DFT results

With SevenNet-l3i5 (machine-learned potential), we obtain for CaHf3N4 (P63/mmc) a shear modulus (Hill average) of 97.25 GPa, a Young's modulus (Hill average) of 251.7 GPa, an elastic constant C11 of 358.6 GPa, an elastic constant C12 of 146.7 GPa, an elastic constant C13 of 127.3 GPa and an elastic constant C33 of 320.1 GPa. With DFT-HSE06, we obtain for a neutral N vacancy (site 3 of 3) in niobium tungsten chromium nitride Nb4WCr3N4 (Amm2, orthorhombic) (24-atom cell) a density of states within about 0.4 eV of the Fermi level of 0.309 states/eV per atom. With MS0, we obtain for an Au-for-In substitution (4-fold site) in Mg-La-Zn-In compound MgLa2Zn4In3 (C222, orthorhombic) (1 in 9) a density of states within about 0.4 eV of the Fermi level of 0.437 states/eV per atom. Calculations on the (010) surface of Sr2Cu (Pnma) (8.6 Å film) with DFT-PBEsol yield a surface energy of 0.6 J/m2. With DFT-PBEsol, we obtain for In3SbS6 (P21/m, monoclinic) an electron effective mass of 0.36 m_e. Calculations on a neutral Eu vacancy (site 1 of 2) in Eu2SiS4 (P21/m, monoclinic) (28-atom cell, from the pure elements) with DFT-PBEsol yield a formation energy of 3.5 eV. With MS2, we obtain for the sodium calcium magnesium bromide Na2CaMgBr6 (R3, rhombohedral) (remark: doubtful: it includes the strain energy of another functional's geometry) a formation energy of -1.8 eV/atom. With MS0, we obtain for the Sc-Ti-Ag compound ScTiAg4 (P4/mmm, tetragonal) a density of states within about 0.4 eV of the Fermi level of 0.386 states/eV per atom, a spin polarisation near the Fermi level of 10.43 % and a largest spin moment on one atom of 0.702 μB. Calculations on the (11-20) surface of Ga3N2P (P3m1) (8.5 Å film) with DFT-PBEsol yield a computed smallest direct gap of 0.472 eV. With DFT-HSE06, we obtain for Se substituting for Ge in ilmenite-type ZnGeO3 (R-3) (1 in 8) a substitution energy of 5.2 eV. Calculations on the (10-10) surface of Ti-Pd-In compound TiPdIn (P63/mmc, hexagonal) (4.0 Å film) with DFT-HSE06 yield a density of states within about 0.2 eV of the Fermi level of 0.872 states/eV per atom. With DFT-r2SCAN, we obtain for the YRhPO(100) surface (P4/nmm, tetragonal) (7.8 Å film) a mean distance to the nearest neighbour of 2.218 Å, a distance between the film's outermost nuclei of 6.079 Å and a shortest distance between two atoms of 2.153 Å. Calculations on a W-for-Ta substitution (site 2 of 2) in tantalum titanium vanadium carbide Ta3Ti2VC6 (P-1, triclinic) (1 in 6) with DFT-HSE06 yield a density of states within about 0.4 eV of the Fermi level of 0.278 states/eV per atom. With MACE-MPA-0 (machine-learned potential), we obtain for K substituting for Ba in BaCuAs (P213) (1 in 16) a substitution energy of 0.9 eV. Calculations on HfTi5CuTe2 (Amm2) with DFT-HSE06 yield a computed band gap of 0.0 eV. Calculations on Ni2B2ClF9 (P1, triclinic) (middle pair) with DFT-HSE06 (remark: not the ground state) yield a computed widest gap near the Fermi level of 4.503 eV, a computed gap between filled and empty levels of 4.503 eV, a net spin moment of the cell of 8 μB and a largest spin moment on one atom of 1.809 μB.